DFT results

## InGaZnO4 (amorphous, low density, 5.53 g/cm³), Ga atom (neighbours O at 1.82, 1.83 and 1.85 Å; H at 1.63 Å; nearest metal Zn at 3.10 Å; 1.63 Å from the defect) at an O vacancy holding one H (charge +1; as H on metal; the missing O was bonded to 1 Ga and 2 Zn; nearest metals Zn at 2.1 Å, Ga at 2.2 Å, Zn at 2.5 Å, Zn at 3.3 Å and Ga at 3.8 Å)
r2SCAN ΔSCF results
remark: not checked against measurements; a learned potential made the glass; includes a lasting rearrangement of the glass; without the cell's charged background, about 0.2 eV higher per unit of positive charge
ΔE_B(Ga 2p) with respect to the pristine-film Ga average: -0.35 eV